Calculated properties

| crystal | symmetry | system | method | remark | result |
|---|---|---|---|---|---|
| c-Si | - | Zn_Si-F_i pair, total magnetic moment 2 μB for q = +1 and 1 μB for q = 0 | DD-r2SCAN | the spin is unsure | mass-weighted structural difference ΔQ = (Σ mi ΔR_i²)^½ between charge states +1 and 0 3.00 amu^½ Å; maximum displacement of any atom between the q = +1 and q = 0 geometries 0.49 angstrom |
| 4H-SiC | P63mc | Ga on Si's site next to a vacancy of Si, on the hexagonal site of Si and the hexagonal site of Si, net spin 2 μB at charge -1 and 3 μB at charge -2 | DD-r2SCAN | the same atoms are lower as another defect; the spin is unsure; may be a broken-symmetry spin state; the pair isn't bound at some charges | mass-weighted structural difference ΔQ = (Σ mi ΔR_i²)^½ between charge states -1 and -2 0.66 amu^½ Å; maximum displacement of any atom between the q = -1 and q = -2 geometries 0.07 angstrom |
| monoclinic HfO2 | P21/c | W on Hf's site next to interstitial H, net spin 0 μB at charge +3 and 1 μB at charge +2 | HISS | the pair isn't bound at some charges | mass-weighted structural difference ΔQ = (Σ mi ΔR_i²)^½ between charge states +3 and +2 1.57 amu^½ Å; maximum displacement of any atom between the q = +3 and q = +2 geometries 0.12 angstrom |